First-principles data

| Compound | Space group | Case | Theory | N-Ta bond distance at the defect site [Å] |
|---|---|---|---|---|
| rutile SnO₂ | P4₂/mnm | N–Ta defect pair (N(O)–Ta(Sn)), charge 0, Cs symmetry | HSE06 at r2SCAN's lattice | 1.887 |